Computed values

Compound & Symmetry & System & Functional & Remark & Result & measured \\
\hline
Mo3S4 & R-3 & - & r2SCAN meta-GGA & - & density 5.11 g/cm³; energy above competing phases 51 meV/atom; cohesive energy 4.87 eV/atom; states at Fermi level 0.57 per eV per atom & density = 5.2 g/cm³ (X-ray density from lattice parameters) \\
B19 WIr & - & (1 1 1) face & r2SCAN meta-GGA & - & surface energy 3.2 J/m² & - \\
Sc$_3$ZrN$_4$ & Pm$\bar{3}$m, no. 221 & - & r2SCAN meta-GGA & - & energy of formation -2.2 eV per atom & - \\
Ir$_2$B & P6$_3$/mmc, no. 194 & - & DFT-LDA & - & density 19.02 g/cm³; energy above competing phases 29 meV/atom; states at Fermi level 0.59 per eV per atom & - \\
Ti2N & Cmcm & - & r2SCAN meta-GGA & - & computed band gap 0.0 eV & - \\
Ac$_3$Cu & Pnma, no. 62 & - & r2SCAN meta-GGA & - & energy of formation -0.1 eV per atom & - \\
InSeS & P21/c & - & rev-vdW-DF2 & - & volume 26 Å³ per atom & - \\
Sr5Al10Si14O48 & P1 & - & HSE06 hybrid DFT & - & computed band gap 6.2 eV & - \\
PbAl$_2$Ge$_2$O$_8$ & P$\bar{3}$, no. 147 & - & r2SCAN+rVV10 & - & elongation of the equilibrium shape 1; flatness of the equilibrium shape 1.66; share of the equilibrium shape on its main form of face 47 %; mean surface energy of the equilibrium shape 0.78 J/m²; formation energy of a 5 nm particle -2.233 eV per atom; sphericity of the equilibrium shape 0.87 & - \\
La3Rh4Si4 & Immm & - & r2SCAN meta-GGA & - & volume 20 Å³ per atom & - \\
Na$_2$CuAs & Cmcm, no. 63 & - & DFT (PBEsol) & - & net moment 0.0 μB per atom & - \\
GeSiTe$_3$ & P$\bar{3}$1m, no. 162 & (0001) face & r2SCAN+D4 & - & work function 5.1 eV & - \\
MgZnTe$_2$ & P$\bar{4}$m2, no. 115 & substitutional P impurity at the Te site & the study of a defect (r2SCAN+rVV10, against HSE06's band edges, with one trapped carrier's self-interaction removed) & - & defect's formation energy in mid-gap, under the growth that favours it 0.56 eV & - \\
SrV2O6 & Pnma & (001) surface & band alignment (HSE06, as a correction to r2SCAN) & - & barrier for electrons from GaN by HSE06 -0.56 eV; barrier for holes from GaN by HSE06 1.86 eV; limiting barrier from GaN by HSE06 at the most stable face -0.56 eV & - \\
Sc$_3$SbTe$_2$ & Cmcm, no. 63 & - & r2SCAN+rVV10 & - & density 5.55 g/cm³; energy above competing phases -6 meV/atom; cohesive energy 4.73 eV/atom; states at Fermi level 0.49 per eV per atom & - \\
Zn$_2$NiSeO$_6$ & C2/c, no. 15 & - & r2SCAN+U & the magnetic order is undecided & largest atomic moment 1.68 μB; magnetisation 0.22 T; lead of parallel spins over the best other order 0.0 meV per magnetic atom & - \\
NiGe(BO$_3$)$_2$ & R$\bar{3}$, no. 148 & (2$\bar{1}$$\bar{1}$6) face & r2SCAN+U+rVV10 & - & surface energy 1.5 J/m² & - \\
AgZnInTe$_3$ & Cm, no. 8 & - & the study of doping limits (r2SCAN+rVV10, against HSE06's band edges) & - & n-type doping limit below the conduction-band bottom 0.35 eV; p-type doping limit above the valence-band top -0.04 eV; lower doping limit -0.04 eV & - \\
rhombohedral aluminum carbide & - & - & HSE06 hybrid DFT & - & computed band gap 2.2 eV & band gap = 3.0 eV (approximate value) \\
Li$_2$CoAlO$_4$ & C2/m, no. 12 & - & r2SCAN+rVV10 & - & density 4.31 g/cm³; energy above competing phases 0 meV/atom; cohesive energy 5.33 eV/atom & - \\
Fe$_5$Sn$_7$ & I4mm, no. 107 & - & r2SCAN meta-GGA & - & energy of the cheapest swap of two unlike atoms 1.55 eV & - \\
Pt$_3$PbP & P4/nmm, no. 129 & - & r2SCAN meta-GGA & - & volume 18 Å³ per atom & - \\
La$_2$AlGe$_2$ & Immm, no. 71 & - & r2SCAN meta-GGA & - & bulk modulus 70 GPa & - \\
CuSn2As3 & Cc & - & r2SCAN+rVV10 & - & volume 25 Å³ per atom & - \\